First-principles data

β-LiPb (Pm-3m), -3.6% uniaxial strain along [110]; PBEsol; crystal density: 8.391 g cm⁻³; average nearest-neighbor distance: 2.971 Å; shortest bond length from Li to its first coordination sphere: 2.971 Å; longest Li–X distance (X = first-shell neighbor): 3.069 Å; average Poisson strain: 1.062 %
Mo3NbSe2Te6 (Imm2); rVV10; crystal density: 7.038 g cm⁻³; average nearest-neighbor distance: 2.713 Å; a: 3.572 Å; unit-cell parameter b: 27.98 Å; lattice parameter c: 6.159 Å; average Nb-site bond length (6 nearest neighbors): 2.811 Å
Li4VH4 (I4/m); PBEsol (remark: not the ground state); crystal density: 1.627 g cm⁻³; average nearest-neighbor distance: 1.916 Å; a: 6.471 Å; lattice parameter c: 4.033 Å; average V-site bond length (4 nearest neighbors): 1.866 Å
SnCuNi2 (Pm-3m); PBE; crystal density: 9.169 g cm⁻³; average nearest-neighbor distance: 2.553 Å; a: 6.010 Å
CdPbCs2Br6 (Pmm2); LDA; crystal density: 5.070 g cm⁻³; average nearest-neighbor distance: 2.940 Å; a: 5.613 Å; unit-cell parameter b: 11.01 Å; lattice parameter c: 5.643 Å; average Cd-site bond length (3 nearest neighbors): 2.650 Å
V2GdNdO6 (P4/mmm); PBE; crystal density: 7.263 g cm⁻³; average nearest-neighbor distance: 2.078 Å; a: 3.852 Å; lattice parameter c: 7.694 Å; average Nd-site bond length (12 nearest neighbors): 2.744 Å
Ga3InO6 (R-3), R-3 ordering, 50% unlike pairs; PBEsol; crystal density: 6.668 g cm⁻³; average nearest-neighbor distance: 1.960 Å; a: 5.133 Å; lattice parameter c: 27.50 Å
AlScN2 (I-42d); r2SCAN; crystal density: 3.370 g cm⁻³; average nearest-neighbor distance: 1.958 Å; a: 4.668 Å; lattice parameter c: 9.039 Å; minimum nearest-neighbour distance for Al: 1.913 Å